First-principles data

We ran HSE06 on r²SCAN+rVV10 geometries on polar Pca2₁ Hf<sub>0.5</sub>Zr<sub>0.5</sub>O<sub>2</sub> with anion-site N at 3.12% and charge-compensating O vacancies at 1.56% of the O sites ((001) film biaxially strained by -2%, one Hf<sub>16</sub>Zr<sub>16</sub>O<sub>61</sub>N<sub>2</sub> SQS, P reversal in 32 f.u., lowest path found, path unconstrained) and found that its calculated band-gap energy (at the transition state) is 4.45 eV. We ran HSE06 on r²SCAN+rVV10 geometries on layered hexagonal AlN alloyed with Mg and Sn (8.33% and 8.33% of the cation sublattice, respectively), flat layers imposed (cell and ions relaxed to zero stress, single Al<sub>40</sub>Mg<sub>4</sub>Sn<sub>4</sub>N<sub>48</sub> SQS cell) (remark: this method missed its lab check) and found that its calculated band-gap energy (counting any defect levels) is 3.38 eV. When orthorhombic antipolar ZrO<sub>2</sub> (space group No. 61, Pbca) containing lanthanum on 6.25% and tantalum on 6.25% of its cation sites (polar-phase (001) in-plane lattice, ε<sub>∥</sub> = +2%, this phase in its lowest-energy epitaxial orientation, single quasirandom Zr<sub>28</sub>La<sub>2</sub>Ta<sub>2</sub>O<sub>64</sub> supercell) is calculated with HSE06 on r²SCAN+rVV10 geometries (remark: not checked against measurements), the calculated band-gap energy (counting any defect levels) is 4.99 eV. When layered hexagonal (held flat) Al0.75Sc0.25N with Mg on 2.08% of the cation sites and Hf on 2.08% of the cation sites (stress-free, one quasi-random Al34Sc12HfMgN48 cell) is calculated with HSE06 on r²SCAN+rVV10 geometries (remark: this method missed its lab check), the calculated band-gap energy (counting any defect levels) is 3.07 eV. We ran HSE06 on r²SCAN+rVV10 geometries on polar o-Hf<sub>0.25</sub>Zr<sub>0.75</sub>O<sub>2</sub> with 3.12% of the cations replaced by Mg and 1.56% of the O sites left vacant as compensation (zero pressure, single Zr<sub>24</sub>Hf<sub>7</sub>MgO<sub>63</sub> SQS realization, uniform (no nucleation or domain walls) switching through the tetragonal phase) and found that its calculated band-gap energy (at the transition state) is 5.53 eV. We ran HSE06 on r²SCAN+rVV10 geometries on polar o-ZrO<sub>2</sub> with 6.25% of the cations replaced by Er and 1.56% of the O sites left vacant as compensation (polar-phase (111) in-plane lattice, ε<sub>∥</sub> = -2%, this phase in its lowest-energy epitaxial orientation, single quasirandom Zr<sub>30</sub>Er<sub>2</sub>O<sub>63</sub> supercell) (remark: not checked against measurements; 4f levels left out) and found that its calculated band-gap energy (counting any defect levels) is 4.79 eV. We ran optB86b-vdW on monolayer PtSe2 on a polar monolayer of CuBiP2S6 (√3×√3 on 1×1 cells, rotated by 30°, the polar layer strained to fit, the polar layer's dipole away from PtSe2, which lies on its side without the Cu) (remark: not checked against measurements) and found that its calculated band-gap energy is 1.27 eV. We ran HSE06 on r²SCAN+rVV10 geometries on the perovskite compound LaLuO<sub>3</sub> ((111)-oriented film under -2% biaxial strain, space group P21/c) (remark: not checked against measurements; 4f levels left out) and found that its calculated band-gap energy is 6.52 eV.